DFT (PBE) run on SnO2 (P3221), (0001) surface, 6.3 Å film finished: ionization potential = 7.8 eV [experimental value: SnO2 (P42/mnm): ionisation energy 7.9 eV]